DFT results

- Mg₂ZrLi (P4/mmm), with the lattice vectors of Mg₂ZrCu: DFT (PBEsol) product of resistivity and electron mean free path in the ab plane 8.144 10⁻¹⁶ Ω m², product of resistivity and electron mean free path along the c direction 17.54 10⁻¹⁶ Ω m²
- CaAuO₂ (C2/m): rVV10 electron effective mass m* 0.36 m_0
- Ga₅P₄As (I-4): DFT (PBEsol) lowest optical-branch frequency at the BZ center (negative for an imaginary mode) 102.7 cm-1, mean high-frequency relative permittivity 11.14, directionally averaged lattice thermal conductivity κL at room temperature 45.56 W/m-K, κL (⊥ c, 300 K) 45.63 W/m-K, κph ∥ c at room temperature 45.42 W/m-K, average lattice thermal conductivity of the isotopically pure crystal at room temperature 47.46 W/m-K
- Rb₂YScS₄ (P2/m): r2SCAN+D3(BJ)-ATM formation energy from the elements -2.2 eV per atom